formula  system  method  remark  log10 of the defect's diffusivity in cm²/s (at 100 °C, Fermi level at the conduction band minimum, with trapping at charge -1)  log10 of the defect's diffusivity in cm²/s (at 200 °C, Fermi level at the conduction band minimum, with trapping at charge -1)  log10 of the defect's diffusivity in cm²/s (at 300 °C, Fermi level at the conduction band minimum, with trapping at charge -1)  log10 of the defect's diffusivity in cm²/s (at 400 °C, Fermi level at the conduction band minimum, with trapping at charge -1)
H interstitial in low-density amorphous InGaZnO4 (4.75 g/cm³)  168-atom cell, configuration 6  HSE06 (relaxed in HSE06) + transition-state theory with r2SCAN prefactors  a learned potential made the glass; the activation energy is too high, to judge by measurements  -20.9  -16.8  -14.2  -12.3